First-principles data

compound; symmetry; method; result
tetragonal Nb5Pb2Te2Tl; #123; rev-vdW-DF2; magnetic moment 0.00 μB per atom
orthorhombic B4FeW4; #38; r2SCAN meta-GGA; "elastic shear modulus 202 GPa; elastic modulus (E) 507 GPa"